Computed values

PBEsol gives GaSe₂Y [R3̄m, #166] a Hill-averaged shear modulus GH of 29.66 GPa, an isotropic Young's modulus in the Voigt–Reuss–Hill (VRH) scheme of 72.50 GPa, a single-crystal elastic constant C11 of 80.68 GPa, a single-crystal elastic constant C12 of 19.22 GPa, a single-crystal elastic constant C13 of 28.64 GPa and a single-crystal elastic constant C33 of 77.02 GPa. PET-OMat-S (machine-learned potential) gives In₄MgMnS₃Se₅ [P1, #1] a Hill-averaged shear modulus GH of 18.60 GPa, an isotropic Young's modulus in the Voigt–Reuss–Hill (VRH) scheme of 50.00 GPa, a largest normal-mode wavenumber at the simulation cell's Brillouin-zone center of 319.6 cm^-1, a ΔE_mix vs. R3m MgMnIn₄S₈ and R3m MgMnIn₄Se₈ of 12.23 meV per atom, a ν (Hill average) of 0.344 and a longitudinal sound speed in the polycrystalline material of 4.011 km/s. Stillinger-Weber (force field) predicts that CdHg2SeTe2 [Cmc21] has a Hill-averaged shear modulus GH of 18.11 GPa, an isotropic Young's modulus in the Voigt–Reuss–Hill (VRH) scheme of 47.96 GPa, a ν (Hill average) of 0.324, a longitudinal sound speed in the polycrystalline material of 3.068 km/s, a speed of sound (shear waves, polycrystal) of 1.564 km/s and a Debye temperature from elastic constants of 164.8 K. PBEsol predicts that NiRuSi₃W [R3m, #160] has a Hill-averaged shear modulus GH of 58.52 GPa, an isotropic Young's modulus in the Voigt–Reuss–Hill (VRH) scheme of 159.7 GPa, a single-crystal elastic constant C11 of 271.3 GPa, a single-crystal elastic constant C12 of 147.4 GPa and a single-crystal elastic constant C13 of 152.1 GPa. PBEsol predicts that Ag₂AsCuO₄ [P1, #1] has a Hill-averaged shear modulus GH of 20.51 GPa, an isotropic Young's modulus in the Voigt–Reuss–Hill (VRH) scheme of 56.66 GPa and a ν (Hill average) of 0.381. PET-OMAD-S (machine-learned potential) gives zirconium diselenide (ZrSe₂) [Fd3̄m, #227] a Hill-averaged shear modulus GH of 23.92 GPa, an isotropic Young's modulus in the Voigt–Reuss–Hill (VRH) scheme of 59.19 GPa, a single-crystal elastic constant C11 of 61.16 GPa, a single-crystal elastic constant C12 of 25.72 GPa, a single-crystal elastic constant C44 of 29.24 GPa and a ν (Hill average) of 0.237. PET-OMAD-S (machine-learned potential) predicts that In4Ag7AuBi2Sb2 [Cm] has a Hill-averaged shear modulus GH of 14.45 GPa, an isotropic Young's modulus in the Voigt–Reuss–Hill (VRH) scheme of 40.48 GPa, a largest normal-mode wavenumber at the simulation cell's Brillouin-zone center of 146.8 cm^-1, a ν (Hill average) of 0.401, a longitudinal sound speed in the polycrystalline material of 2.958 km/s and a speed of sound (shear waves, polycrystal) of 1.202 km/s. PET-OMat-S (machine-learned potential) gives Si4C3Sn [R3m] a Hill-averaged shear modulus GH of 87.82 GPa, an isotropic Young's modulus in the Voigt–Reuss–Hill (VRH) scheme of 216.2 GPa, a single-crystal elastic constant C11 of 234.4 GPa, a single-crystal elastic constant C12 of 58.76 GPa, a single-crystal elastic constant C13 of 76.33 GPa and a single-crystal elastic constant C33 of 332.3 GPa. r2SCAN predicts that Ca2Sn2Se3S [I4/mmm] has a Hill-averaged shear modulus GH of 30.75 GPa, an isotropic Young's modulus in the Voigt–Reuss–Hill (VRH) scheme of 77.67 GPa, a ΔE_mix vs. P4/mmm CaSnS₂ and P4/mmm CaSnSe₂ of 4.319 meV per atom, a ν (Hill average) of 0.263, a longitudinal sound speed in the polycrystalline material of 4.531 km/s and a speed of sound (shear waves, polycrystal) of 2.570 km/s. EAM (force field) gives NiAu4Cu5 [P4/mmm] a Hill-averaged shear modulus GH of 32.00 GPa, an isotropic Young's modulus in the Voigt–Reuss–Hill (VRH) scheme of 88.35 GPa, a single-crystal elastic constant C11 of 177.3 GPa, a single-crystal elastic constant C12 of 89.82 GPa, a single-crystal elastic constant C13 of 116.3 GPa and a single-crystal elastic constant C33 of 123.4 GPa. PET-MAD-S 1.6 (machine-learned potential) predicts that ordered Ta₀.₂₅Nb₀.₇₅Ru₃ [Im3̄m, #229] has a Hill-averaged shear modulus GH of 88.49 GPa, an isotropic Young's modulus in the Voigt–Reuss–Hill (VRH) scheme of 236.6 GPa, a largest normal-mode wavenumber at the simulation cell's Brillouin-zone center of 211.6 cm^-1, a ΔE_mix vs. Pm3̄m NbRu₃ and Pm3̄m TaRu₃ of -1.721 meV per atom, a ν (Hill average) of 0.337 and a longitudinal sound speed in the polycrystalline material of 5.488 km/s. PET-OMat-S (machine-learned potential) predicts that ordered Al₀.₁₂₅In₀.₃₇₅Ga₀.₅P₀.₇₅Sb₀.₂₅ [Pm, #6] has a Hill-averaged shear modulus GH of 32.62 GPa, an isotropic Young's modulus in the Voigt–Reuss–Hill (VRH) scheme of 82.66 GPa, a largest normal-mode wavenumber at the simulation cell's Brillouin-zone center of 400.9 cm^-1, a ΔE_mix vs. R3m In₂Ga₂P₃Sb and R3m Al₂Ga₂P₃Sb of 1.521 meV per atom, a ν (Hill average) of 0.267 and an empirically predicted hardness HV of 4.926 GPa.